Computed values

According to HSE06, a (100)-oriented La3Ni2Ge2 surface in No. 71 (slab thickness = 10.6 Å) has a DOS near E_F (about ±0.2 eV) of 0.419 states/eV per atom. According to PBEsol, a (001)-oriented V2Pd3 surface in No. 63 (slab thickness = 6.5 Å) (remark: doubtful) has a DOS near E_F (about ±0.2 eV) of 1.228 states/eV per atom, a degree of spin polarisation around E_F of 13.68 % and a largest on-site spin moment of 1.071 Bohr magnetons. According to LDA, the (100) surface of TaNb8 in I4/mmm (4.9 Å film) (remark: doubtful) has a DOS near E_F (about ±0.2 eV) of 0.808 states/eV per atom. According to r2SCAN+D3(BJ), BaSrPt in P3m1 has a DOS near E_F (about ±0.2 eV) of 0.393 states/eV per atom. At the HSE06 level, a (0001) film of Cr2Mn (about 12 Å thick ({111} on the underlying cubic axes), with V for the outermost Cr) shows a DOS near E_F (about ±0.2 eV) of 0.564 states/eV per atom. At the PBEsol level, a (110)-oriented L21 ZrNi2Sn surface (slab thickness = 11.0 Å) shows a DOS near E_F (about ±0.2 eV) of 0.782 states/eV per atom. At the PBEsol level, a (110)-oriented LaYAl2 surface in No. 123 (slab thickness = 5.2 Å) shows a DOS near E_F (about ±0.2 eV) of 0.760 states/eV per atom. At the HISS level, the (11-20) surface of Mg2NiSi in P63/mmc (10.2 Å film) (remark: doubtful) shows a DOS near E_F (about ±0.2 eV) of 0.190 states/eV per atom.